| formula | space group | case | functional | calculated band gap [eV] |
|---|---|---|---|---|
| trigonal MgZnSSe | P3m1, No. 156 | +2.4% (0001) biaxial strain | GGA-PBEsol | 1.83 |